Formula, Space group, Case, Functional, Remark, Result
the reaction Ru(PhEt)(chd)* → Ru(chd)* + PhEt* on Ru(10-11), -, "PhEt: ethylbenzene, chd: 1,3-cyclohexadiene", harmonic transition-state theory on rev-vdW-DF2, "this method missed its lab check on barriers; an adsorbate's ring lies on the surface, and has nearly left its metal; the path may rise further; only an estimate, as no saddle converged", "log10 of the backward rate constant in s⁻¹ (300 °C, per site at unit coverages) -21.8"
the reactant complex of the gas-phase abstraction Rh(EtCp)(CO)2 + OH → Rh(cyclo[C(CHCH3)CHCHCHCH])(CO)2 + H2O, -, doublet, PW6B95-D3(BJ)//ωB97X-D3(BJ), not checked against measurements, enthalpy at 298 K relative to the separated reactants -73.9 kJ/mol
Ga2O3 in the amorphous phase, -, "O atom (bonded to 3 Ga; 2.39 Å from the defect) at interstitial H (charge -1; as H on metal; nearest metals Ga at 1.7 Å, Ga at 1.9 Å, Ga at 2.8 Å, Ga at 3.2 Å and Ga at 3.3 Å)", r²SCAN, such values missed their lab check; a learned potential made the glass; usually not the lowest form at this charge, quadrupole coupling C_Q of ¹⁷O 3.89 MHz; field-gradient asymmetry η 0.73
(101) face of α-cristobalite SiO2 carrying 4.9 OCH3 per nm², -, "etch step (*O)3Si(OCH3) + HF(g) → (*O)2SiF(OCH3) + *OH (HF breaking the Si-O back bond), in-plane cell area of 1.63 nm²", transition-state theory on r2SCAN+rVV10, this method missed its lab check on barriers, "log10 of the rate of crossing the barrier in s⁻¹ (from the gas at 1 Torr, per free site, 25 °C) -11.4; log10 of the rate of crossing the barrier in s⁻¹ (from the gas at 1 Torr, per free site, 250 °C) -5.5; log10 of the rate of crossing the barrier in s⁻¹ (from the gas at 1 Torr, per free site, 600 °C) -2.4; log10 of the rate constant of crossing the barrier in s⁻¹ (from the adsorbed state, 25 °C) -10.3; log10 of the rate constant of crossing the barrier in s⁻¹ (from the adsorbed state, 250 °C) -0.8; log10 of the rate constant of crossing the barrier in s⁻¹ (from the adsorbed state, 600 °C) 4.3"
reaction Ni(iPr-dad)2(g) + Si2H6(g) → NiSi2(s) + 2 iPr-dad(g) + 3 H2(g), -, "iPr-dad: 1,4-diisopropyl-1,4-diazabutadiene", optB88-vdW//rev-vdW-DF2, "this method missed its lab check, putting depositions too far uphill", electronic reaction energy -0.29 eV; reaction free energy with each gas at 1 bar (200 °C) -2.43 eV; reaction free energy with each gas at 1 bar (300 °C) -2.84 eV; reaction free energy with each gas at 1 bar (400 °C) -3.25 eV
HfZrO4, Pc, "N on O's site, on the O site with 2 Hf + 1 Zr neighbours at a mean 2.11 Å, net spin 0 μB at charge +1 and 1 μB at charge 0", HSE06, "a lower electronic state was found; one charge is never the lowest (negative U); one vibration describes it poorly; from an extrapolated curve; such barriers missed their lab check, and real ones can be far lower", classical capture barrier from the configuration-coordinate curves (electron capture at charge +1) 0.03 eV; Marcus capture barrier (electron capture at charge +1) 0.02 eV
anatase titanium(IV) oxide, "I41/amd, No. 141", "Co on the Ti site, charge +2, spin 3/2, about C1 symmetry, nucleus: O with 1 Co at 1.78 Å and 2 Ti at 2.20 to 2.38 Å, 1.78 Å from the atom with the most spin", HSE06, "a lower, rearranged state exists", net p spin on the atom (in its PAW sphere) 0.729 electrons
tetragonal moly disilicide, "I4/mmm, No. 139", Mo_Si–V_Si defect complex, PBEsol + transition-state theory with r2SCAN vibrations, the same calculation in r2SCAN missed its lab check on diffusion in compounds; a lower path may exist; uses lower magnetic states in which it wasn't relaxed, log10 of the defect's own diffusion coefficient in cm²/s at 300 °C (along c) -27.4
COOH on C6H6-precovered Mo(110) (1.7 C6H6/nm²), -, A = 1.75 nm², rev-vdW-DF2, this method missed its lab check on clean surfaces, "formation energy (against H2O(g), CH4(g) and H2(g)) 0.51 eV"
IM2 in H2O-driven scission of the Si–N bond of the silicon nitride model cluster SiF3–NHSiH3 in water, -, "2 further explicit waters, in pure water, associative path; at this point: adduct", ωB97M-V/SMD//B3LYP-D4, -, Si-N Wiberg bond order (bond to the leaving group) 0.70; intrinsic atomic orbital charge on the central Si 1.94 e; intrinsic atomic orbital charge on the leaving N -1.20 e
non-crystalline In-Ga oxide of metal composition In:Ga = 1:1, -, "Ga atom (bonded to 4 O at 1.84 to 1.89 Å), melt-quench model no. 6, without defects", HSE06 on r2SCAN geometries, such values missed their lab check; a learned potential made the glass, quadrupole coupling C_Q of ⁷¹Ga 18.0 MHz
monoclinic ZrO2, P21/c, "interstitial C, net spin 1 μB at charge +3 and 0 μB at charge +2, in a metastable form at charge +3", DD-r2SCAN, one charge is never the lowest (negative U); the host also self-traps holes; such values missed their lab check, vertical emission energy if radiative (hole capture at charge +2) 0.07 eV; vertical photoionization energy (hole release from charge +3) 3.05 eV
zinc-blende gallium monophosphide, "F-43m, No. 216", "Mg on the Ga site paired with Zn on the Ga site, charge -1, spin 1/2, about Cs symmetry, nucleus: Zn with 4 P at 2.34 to 2.40 Å, part of the defect, 2.36 Å from the atom with the most spin", HSE06, probably depends on the cell's size; the isotropic part lacks core polarization, principal ⁶⁷Zn hyperfine value (smallest in size) -11.6 MHz; principal ⁶⁷Zn hyperfine value (middle in size) -20.3 MHz; principal ⁶⁷Zn hyperfine value (largest in size) -23.6 MHz
CH adsorbed on Al-terminated γ-TiAl(110) precovered with 15.3 Al per nm², -, 1.37 nm² cell, rev-vdW-DF2, -, net Bader charge on the adsorbate -2.06 e; work function change on adsorption -0.08 eV; highest harmonic wavenumber of the adsorbate 2980 cm-1
zinc-blende AlAs, F-43m, "Be on Al's site next to Te on As's site, charge 0, C3v symmetry, local vibrational mode: the only one, 2-fold degenerate", r²SCAN, -, "harmonic wavenumber 494 cm-1; harmonic wavenumber (64-site cell, one k-point) 497 cm-1"
diffusion of the pair of substitutional Cl and a vacancy on Rh sites along the Σ5 (310)[001] symmetric tilt grain boundary in CsCl-type RhAl, -, -, RPBE, not checked against measurements, "migration barrier (along [001]) 1.91 eV; migration barrier (along [1-30]) 4.11 eV; migration barrier in the easiest direction minus the bulk's -1.47 eV; migration barrier in the easiest direction minus the bulk's, plus the segregation energy -3.40 eV"
amorphous In-Ga-Zn oxide (In:Ga:Zn = 1:4:1), -, "Ga atom (bonded to 5 O; 3.53 Å from the defect) at an O vacancy (charge 0; the missing O was bonded to 1 In, 1 Ga and 1 Zn; nearest metals Ga at 1.5 Å, In at 1.8 Å, Zn at 2.5 Å, Ga at 3.3 Å and Ga at 3.5 Å)", HSE06 on r2SCAN geometries, such values missed their lab check; a learned potential made the glass, quadrupole coupling C_Q of ⁷¹Ga -15.6 MHz
orthorhombic disilicon dinitride oxide, "Cmc21, No. 36", "C on the N site paired with a N-site vacancy, most stable configuration of each charge state", HSE06, the supercell may bias an open shell's anisotropy; not checked against measurements, "change in formation energy at a hydrostatic volume change of -1.5% (charge -1, Fermi level at the valence band top) 40 meV; change in formation energy at a hydrostatic volume change of +1.5% (charge -1, Fermi level at the valence band top) -38 meV; change in formation energy at -2% biaxial strain in the (001) plane (charge -1, Fermi level at the valence band top) -212 meV; change in formation energy at +2% biaxial strain in the (001) plane (charge -1, Fermi level at the valence band top) 124 meV; change in formation energy at -1% strain under uniaxial stress along [100] (charge -1, Fermi level at the valence band top) -2 meV; change in formation energy at +1% strain under uniaxial stress along [100] (charge -1, Fermi level at the valence band top) -12 meV"
(2×1)-reconstructed Si(100) surface with one NH2/H pair on every dimer and all NH2 on the same side of the row, -, "etch step (*Si)2(*SiH)Si(NH2) + H2O(g) + H2O(g) → (*Si)2Si(NH2)(OH) + *SiH2 + H2O(g) (H2O breaking the Si-Si dimer bond, with a second H2O as the proton's relay), in-plane cell area of 1.18 nm²", r2SCAN+rVV10, "its k-points omit Γ, so the gap may be too wide", "highest occupied level of the slab (before the step, relative to vacuum) -4.54 eV; lowest unoccupied level of the slab (before the step, relative to vacuum) -3.02 eV; highest occupied level of the slab (after the step, with any gaseous product gone, relative to vacuum) -4.46 eV; lowest unoccupied level of the slab (after the step, with any gaseous product gone, relative to vacuum) -2.89 eV"
surface reaction Si2Cl6* → SiCl2SiCl3* + Cl* on the silicon-terminated (111) face of C54-phase TiSi2 at an initial CH3 coverage of 8.8 per nm², -, A = 1.36 nm², harmonic transition-state theory on optB88-vdW//rev-vdW-DF2, "the same calculation in rev-vdW-DF2 missed its lab check on clean surfaces' barriers; the surface itself rearranges; may include a further rebuilding of the surface; the barrier may be too low, as DFT didn't follow the whole path; may be too fast, as any rise to the separated fragments isn't counted", "log10 of the forward rate constant in s⁻¹ (200 °C) -2.9; log10 of the forward rate constant in s⁻¹ (300 °C) -0.2; log10 of the forward rate constant in s⁻¹ (400 °C) 1.8; log10 of the reaction probability per collision from the gas (300 °C, if the layer doesn't block it) -12.1"
cubic copper, "Fm-3m, No. 225", "cleavage along a (100) plane doped with Zn at Cu sites, 1 Zn per 4 primitive in-plane unit cells (planar density 3.92 × 10¹⁴ cm⁻²), electrically neutral cell, fracture plane between layers initially 1.79 Å apart", r2SCAN+rVV10 on r2SCAN geometries, not checked against measurements, relaxed work of separation (both faces together) 3.88 J/m²
model 3 of the (Si2O)≡Si• dangling bond near the Si(001)/SiO2 interface, -, "0.7 Å into the Si from interface 2, total charge 0, reaction: Si• + H2 → Si-H + H", HSE06, one path at one site in one model; this method missed its lab check, reaction energy from separated reactants to separated products 1.20 eV
non-crystalline In-Ga oxide of metal composition In:Ga = 2:1, -, "In atom (bonded to 6 O at 2.13 to 2.36 Å), melt-quench model no. 5, without defects", r²SCAN, "such values missed their lab check, which had only other elements; a learned potential made the glass; the sign means little, as η is near 1", quadrupole coupling C_Q of ¹¹⁵In -134 MHz; field-gradient asymmetry η 0.92
α-aluminium oxide, -, "Ca on the Al site paired with N on the O site, charge 0, atom: N with 1 O at 1.60 Å, 3 Al at 1.87 to 1.93 Å and 1 Ca at 2.21 Å, part of the defect", r²SCAN, -, Bader charge of N (ground state) -1.32 e
pristine MgO(100), -, "one impact of a neutral 25 eV Ar atom, impinging along the normal 0.1 Å from the top atom (O), path 0.09 Å from O at the top and 0.10 Å from Mg sunk 2.1 Å below the top, 0 K substrate, depth positive below the host's top atom, negative above", r2SCAN molecular dynamics, "the total energy wasn't well conserved; one trajectory, not a mean", gain in potential energy (at 59.8 fs) 15.68 eV; gain in potential energy (at 81.1 fs) 13.57 eV; gain in potential energy (at 98.6 fs) 12.42 eV; gain in potential energy (at 116.4 fs) 9.59 eV; gain in potential energy (at 131.4 fs) 8.97 eV; gain in potential energy (at 146.4 fs) 9.28 eV
bixbyite indium sesquioxide, "Ia-3, No. 206", "N on the O site paired with Zn on the In site, charge +4, C1 symmetry, local vibrational mode: the 2nd highest of 4 found about its light atoms, mainly a stretch of O-N", r²SCAN, "its lab check passed, but had no case like this; the defect has a further local mode, which wasn't calculated", harmonic wavenumber 1291 cm-1; harmonic wavenumber (¹⁵N in place of ¹⁴N at the defect's N) 1264 cm-1; harmonic wavenumber (¹⁸O in place of ¹⁶O at an O 1.25 Å from the defect's N) 1267 cm-1
a shorted capacitor of wurtzite ZnO (0001) between RhAl(110) electrodes, -, "8 cation planes thick, CsCl-type RhAl strained to fit the film, abrupt single-domain model, at the interface that the polarization points away from", r2SCAN+rVV10, not checked against measurements; the electrode is strained by up to 6.0%, distance from the film's outermost cations to the electrode's first plane 2.72 Å; buckling of the electrode's first plane 1.00 Å; Bader charge of the nearer half of the electrode 5.31 e/nm²; mean Bader charge of the film's outermost O -1.38 e; greatest height of the film's O beyond its outermost cations 0.72 Å
tetragonal (P42/nmc) Hf0.5Zr0.5O2 with Y on 9.38% of the cation sites and V on 9.38% of the cation sites, -, "stress-free, one quasi-random Hf13Zr13Y3V3O64 cell", r²SCAN, not checked against measurements, shortest edge of the pseudocubic cell 5.089 Å; middle edge of the pseudocubic cell 5.115 Å; longest edge of the pseudocubic cell 5.217 Å
non-crystalline In-Zn oxide of metal composition In:Zn = 5:1, -, "In atom (bonded to 6 O; 2.53 Å from the defect) at interstitial H (charge +1; as a hydroxyl; nearest metals Zn at 2.3 Å, Zn at 2.3 Å, In at 2.5 Å, In at 2.6 Å and In at 2.7 Å)", r²SCAN, "such values missed their lab check, which had only other elements; a learned potential made the glass", quadrupole coupling C_Q of ¹¹⁵In -275 MHz; field-gradient asymmetry η 0.16
"t-Hf0.5Zr0.5O2 (101) slab in vacuum (P42/nmc, 6 cation layers)", -, "indexed on a 3.6 × 3.6 × 5.2 Å cell, Hf and Zr in alternate planes, with 2 H2O taken up on each face, doped with 1 Ti for Hf per 45 Å² cell, dopants in the outermost cation layer at the face with the higher vacuum level before doping", LDA on r2SCAN+rVV10 geometries, not checked against measurements, solution energy (taking up rutile TiO2 and giving off monoclinic HfO2) -0.058 eV per Ti
non-crystalline Ga-Zn oxide of metal composition Ga:Zn = 1:5, -, "Zn atom (bonded to 4 O; 3.65 Å from the defect) at interstitial H (charge -1; as H on metal; nearest metals Zn at 1.6 Å, Zn at 1.7 Å, Zn at 3.1 Å, Zn at 3.5 Å and Ga at 3.5 Å)", LAK on r2SCAN geometries, such values missed their lab check; a learned potential made the glass; usually not the lowest form at this charge; includes a lasting rearrangement of the glass, quadrupole coupling C_Q of ⁶⁷Zn 17.6 MHz
C dangling bond with three Si neighbors and an added F atom near the 4H-SiC(11-20)/SiO2 interface, -, 0.9 Å on the 4H-SiC side of interface 2, HSE06, one site in one model; the passivant doesn't stay bonded at the defect; the defect moves or rebonds away from this site; its depth differs with its charge, "net spin moment (charge state -1) 1 μB; length of the F atom's shortest bond, to Si (charge state -1) 1.600 Å; intrinsic atomic orbital (IAO) charge of the F atom (charge state -1) -0.55 e; largest Hirshfeld spin of one atom, on C (charge state -1) 0.39 μB"